Crystal & Space group & Case & Theory & Formation energy [eV] \\
\hline
LiCa3AlAs2S2 & P21/c & neutral S vacancy, S-rich & r2SCAN+rVV10 & 5.42 \\